Computed values

| compound | system | functional | remark | result |
|---|---|---|---|---|
| gaseous MoCl3(PMe3)2 | name: trichlorobis(trimethylphosphine)molybdenum | ωB97X-D3(BJ) | - | Hirshfeld charge on the Mo atom 0.36 e; Hirshfeld charge on each Cl atom -0.32 e; least positive Hirshfeld charge on one trimethylphosphine ligand 0.25 e; most positive Hirshfeld charge on one trimethylphosphine ligand 0.34 e; Hirshfeld spin population on the Mo atom 2.35; Hirshfeld spin population on each Cl atom 0.14 |
| gaseous MoH6⁺ | doublet, rearranged, cation of: molybdenum hexahydride | ωB97X-D3(BJ) | - | Hirshfeld charge on the Mo atom 0.76 e; least positive Hirshfeld charge on one H atom 0.04 e; most positive Hirshfeld charge on one H atom 0.05 e; Hirshfeld spin population on the Mo atom 0.94; lowest Hirshfeld spin population on one H atom 0.01; highest Hirshfeld spin population on one H atom 0.02 |
| gaseous MoCl(NMe2)⁻ | sextet, anion of: chloro(dimethylamido)molybdenum | ωB97X-D3(BJ) | a ground state's spin is unsure | Hirshfeld charge on the Mo atom 0.06 e; Hirshfeld charge on the Cl atom -0.54 e; Hirshfeld charge on the dimethylamido ligand -0.53 e; Hirshfeld spin population on the Mo atom 4.60; Hirshfeld spin population on the Cl atom 0.15; Hirshfeld spin population on the dimethylamido ligand 0.25 |
| gaseous MoCpBr⁺ | quartet, cation of: bromo(cyclopentadienyl)molybdenum | ωB97X-D3(BJ) | - | Hirshfeld charge on the Mo atom 0.72 e; Hirshfeld charge on the cyclopentadienyl ligand 0.35 e; Hirshfeld charge on the Br atom -0.07 e; Hirshfeld spin population on the Mo atom 2.74; Hirshfeld spin population on the cyclopentadienyl ligand 0.21; Hirshfeld spin population on the Br atom 0.04 |
| gaseous MoCl5(NH2)⁻ | doublet, anion of: amidopentachloromolybdenum | ωB97X-D3(BJ) | - | Hirshfeld charge on the Mo atom 0.63 e; least positive Hirshfeld charge on one Cl atom -0.38 e; most positive Hirshfeld charge on one Cl atom -0.28 e; Hirshfeld charge on the amido ligand -0.08 e; Hirshfeld spin population on the Mo atom 0.85; lowest Hirshfeld spin population on one Cl atom -0.01 |
| gaseous MoO2Cl(OtBu)⁺ | doublet, cation of: (tert-butoxo)chlorodioxomolybdenum | ωB97X-D3(BJ) | - | Hirshfeld charge on the Mo atom 1.00 e; Hirshfeld charge on each lone O on the central Mo -0.26 e; Hirshfeld charge on the Cl atom -0.07 e; Hirshfeld charge on the tert-butoxo ligand 0.59 e; Hirshfeld spin population on the Mo atom -0.01; Hirshfeld spin population on each lone O on the central Mo 0.02 |
| gaseous Mo(cod)(CO)4 | name: tetracarbonyl(1,5-cyclooctadiene)molybdenum | ωB97X-D3(BJ) | - | Hirshfeld charge on the Mo atom 0.24 e; Hirshfeld charge on the 1,5-cyclooctadiene ligand 0.05 e; least positive Hirshfeld charge on one carbonyl ligand -0.11 e; most positive Hirshfeld charge on one carbonyl ligand -0.04 e |
| gaseous MoCl3(NMe2) | name: trichloro(dimethylamido)molybdenum | ωB97X-D3(BJ) | - | Hirshfeld charge on the Mo atom 0.61 e; least positive Hirshfeld charge on one Cl atom -0.23 e; most positive Hirshfeld charge on one Cl atom -0.22 e; Hirshfeld charge on the dimethylamido ligand 0.07 e; Hirshfeld spin population on the Mo atom 1.58; lowest Hirshfeld spin population on one Cl atom 0.10 |
| gaseous MoCl3(PMe3)2⁺ | triplet, cation of: trichlorobis(trimethylphosphine)molybdenum | ωB97X-D3(BJ) | - | Hirshfeld charge on the Mo atom 0.51 e; Hirshfeld charge on each Cl atom -0.11 e; Hirshfeld charge on each trimethylphosphine ligand 0.41 e; Hirshfeld spin population on the Mo atom 1.60; Hirshfeld spin population on each Cl atom 0.10; Hirshfeld spin population on each trimethylphosphine ligand 0.05 |
| gaseous Mo(CNMe) | name: (methyl isocyanide)molybdenum | ωB97X-D3(BJ) | a ground state's spin is unsure | Hirshfeld charge on the Mo atom 0.25 e; Hirshfeld charge on the methyl isocyanide ligand -0.25 e; Hirshfeld spin population on the Mo atom 4.15; Hirshfeld spin population on the methyl isocyanide ligand -0.15 |
| gaseous MoCl3(PMe3)2⁻ | triplet, anion of: trichlorobis(trimethylphosphine)molybdenum | ωB97X-D3(BJ) | - | Hirshfeld charge on the Mo atom 0.22 e; least positive Hirshfeld charge on one Cl atom -0.45 e; most positive Hirshfeld charge on one Cl atom -0.37 e; least positive Hirshfeld charge on one trimethylphosphine ligand -0.04 e; most positive Hirshfeld charge on one trimethylphosphine ligand 0.02 e; Hirshfeld spin population on the Mo atom 1.59 |
| gaseous Mo(NtBu)2Me⁻ | singlet, anion of: bis(tert-butylimido)(methyl)molybdenum | ωB97X-D3(BJ) | a ground state's spin is unsure | Hirshfeld charge on the Mo atom 0.34 e; Hirshfeld charge on each tert-butylimido ligand -0.50 e; Hirshfeld charge on the methyl ligand -0.35 e |
| gaseous MoSF⁺ | triplet, cation of: fluorosulfidomolybdenum | ωB97X-D3(BJ) | - | Hirshfeld charge on the Mo atom 1.06 e; Hirshfeld charge on the S atom 0.11 e; Hirshfeld charge on the F atom -0.17 e; Hirshfeld spin population on the Mo atom 2.12; Hirshfeld spin population on the S atom -0.21; Hirshfeld spin population on the F atom 0.08 |
| gaseous Mo(acac) | name: (acetylacetonato)molybdenum | ωB97X-D3(BJ) | a ground state's spin is unsure | Hirshfeld charge on the Mo atom 0.22 e; Hirshfeld charge on the acetylacetonato ligand -0.22 e; Hirshfeld spin population on the Mo atom 4.73; Hirshfeld spin population on the acetylacetonato ligand 0.27 |
| gaseous MoMeF4⁻ | triplet, anion of: tetrafluoro(methyl)molybdenum | ωB97X-D3(BJ) | - | Hirshfeld charge on the Mo atom 0.68 e; Hirshfeld charge on the methyl ligand -0.24 e; Hirshfeld charge on each F atom -0.36 e; Hirshfeld spin population on the Mo atom 1.69; Hirshfeld spin population on the methyl ligand 0.06; Hirshfeld spin population on each F atom 0.06 |
| gaseous Mo(EtCp)2 | name: bis(ethylcyclopentadienyl)molybdenum | ωB97X-D3(BJ) | - | Hirshfeld charge on the Mo atom 0.36 e; Hirshfeld charge on each ethylcyclopentadienyl ligand -0.18 e; Hirshfeld spin population on the Mo atom 1.64; Hirshfeld spin population on each ethylcyclopentadienyl ligand 0.18 |